DFT results

With HSE06 ΔSCF on r²SCAN geometries, we obtain for the nearest metal to an H on metal at interstitial H (charge -1) in amorphous In-Ga-Zn oxide (In:Ga:Zn = 4:1:1) (remark: not checked against measurements; a learned potential made the glass; some sites include a lasting rearrangement of the glass; most sites probably have a lower form) a 1σ spread of the Zn 2p core-level binding-energy shift over 10 sites where that atom is Zn of 0.21 eV.
Calculations on Zr on Y's site next to interstitial H in cubic Y2O3 (Ia-3) (charge -1, spin 1/2, on the Y site with 6 O at a mean 2.28 Å, about C1 symmetry, nucleus: H with 4 Y at 2.28 to 2.35 Å and 5 O at 2.53 to 2.60 Å, part of the defect, 4.43 Å from the atom with the most spin) with PBEsol on HSE06 geometries yield a ¹H isotropic hyperfine coupling constant of 0.14 MHz, a ¹H anisotropic hyperfine constant b (A∥ = a + 2b) of 0.48 MHz and a N↑ − N↓ in the atom's Voronoi cell of 0.001 electrons.
Calculations on N hopping between interstitial positions in fluorite calcium fluoride (path: the lowest for long-range travel, charge -1) with r2SCAN meta-GGA (remark: a rival form or path lies close; the supercell may bias an open shell's anisotropy; not checked against measurements) yield a migration barrier at a hydrostatic volumetric strain of -1.5% of 0.625 eV, a migration barrier at a hydrostatic volumetric strain of +1.5% of 0.540 eV, a diffusion barrier with -2% equibiaxial strain applied in the (001) plane (most favourable orientation) of 0.714 eV, a diffusion barrier with +2% equibiaxial strain applied in the (001) plane (most favourable orientation) of 0.551 eV, a diffusion barrier for the most favourable orientation under uniaxial [110] loading, strain -1% of 0.620 eV and a diffusion barrier for the most favourable orientation under uniaxial [110] loading, strain +1% of 0.578 eV.
Calculations on the O self-interstitial in hexagonal lanthanum oxide (No. 164) (net spin moment: 1 μB for charge +1, 0 μB for charge 0) with DD-r²SCAN + one-dimensional multiphonon theory with HSE06 coupling (remark: one charge is never the lowest (negative U); the host also self-traps holes; from an extrapolated curve; other routes probably dominate; such values missed their lab check badly, and real capture can be far faster) yield a hole capture cross section by direct multiphonon emission at 300 K for the defect in charge state 0 of 7e-18 cm².
With r2SCAN meta-GGA, we obtain for substitutional hydrogen on an oxygen site, H_O, in amorphous indium magnesium zinc oxide (In:Mg:Zn = 3:1:2) (q = -1, H–Zn = 1.65 and 1.69 Å, nearest O at 2.67 Å from H) (remark: a learned potential made the glass; this method's wavenumbers just missed their lab check) a frequency of the highest harmonic H mode of 1605 1/cm and a net charge on H by Bader partitioning of -0.45 e.
Calculations on the band of the Si-O stretch of OH bonded to Si (mixed with the bend of OH bonded to Si; motion of the slab's own bonds; the lower in wavenumber of 2 such; 2 modes per cell) at the reacting site before the step O-MoOCl3* + NH3 → O-MoOCl2(NH2)* + HCl (earlier: MoOCl4 binds at O-H and loses Cl as HCl) on alpha-cristobalite SiO2 (101) surface carrying 4.9 × 10¹⁴ single silanols/cm² (simulation cell of 1.6 nm²) with DFT (PBEsol) yield a bond length averaged over the stretching bonds of 1.642 Å.
With DD-PBE0 on HSE06 geometries, we obtain for Nb on the Zr site adjacent to Sc on the Zr site in monoclinic zirconia (charge +1, spin 1/2, about C1 symmetry, nucleus: O with 2 Zr at 2.18 to 2.26 Å and 1 Sc at 2.20 Å, with the most spin) (remark: a lower, rearranged state exists) a ¹⁷O hyperfine coupling (A_xx + A_yy + A_zz)/3 of -40.2 MHz, an anisotropic ¹⁷O hyperfine coupling constant b (A∥ = a + 2b) of -119 MHz, a ¹⁷O nuclear quadrupole coupling e²Qq/h of -14.1 MHz and a N↑ − N↓ in the atom's Voronoi cell of 0.807 electrons.
With harmonic transition-state theory on optB88-vdW//rev-vdW-DF2, we obtain for the reaction Cu(dmap)2(a) → Cu(CH3N(CH3)CH2CH(CH2)O)(dmap)(a) + H(a) on Al-terminated θ-CuAl2(001) predosed with 5.5 C2H5 per nm² (1.83 nm² cell, dmap: 1-dimethylamino-2-propoxide) (remark: the same calculation in rev-vdW-DF2 missed its lab check on clean surfaces' barriers; the surface itself rearranges; the layer rearranges into a higher form than its reference, and a lower one may exist; an adsorbed state may be short-lived; it may split as it lands; may be too fast, as any rise to the separated fragments isn't counted) a log10 of the forward rate constant in s⁻¹ at 200 °C of -0.3, a log10 of the forward rate constant in s⁻¹ at 300 °C of 2.2 and a log10 of the forward rate constant in s⁻¹ at 400 °C of 3.9.